Within DFT (PBEsol), Al2As6BGaIn2 [P1] (Cm configuration, 50% heteroatomic pairs) is found to have a relative energy taking the Cm atomic ordering with 30% unlike-species pairs as zero of -1.048 meV per atom.